Calculated properties

vdW-DF-C09 gives LaC3O6H3 (space group R3m) a calculated band gap of 4.0 eV.

RS-DDH predicts that GaInLi$_2$S$_3$Se (space group P1, triclinic) has a calculated band gap of 3.8 eV.

DD-r²SCANH+SOC gives SnPbAgLiS$_2$Se$_2$ (space group P1, triclinic) a calculated band gap of 1.8 eV.

HSE gives MoHfTa$_2$P$_4$ (space group Pmm2, orthorhombic) a calculated band gap of 0.0 eV.

HSE gives Y$_2$SbAs (space group P4/mmm, tetragonal) a calculated band gap of 0.0 eV.

HSE predicts that GaAl4N5 (space group I4/m) (at 8 GPa) has a calculated band gap of 5.1 eV.

HSE12s predicts that MoSnO2 (space group C2/m) has a calculated band gap of 0.0 eV.

TASK gives Zn$_2$MgS$_2$Se (space group I$\bar{4}$m2, tetragonal) a calculated band gap of 3.7 eV.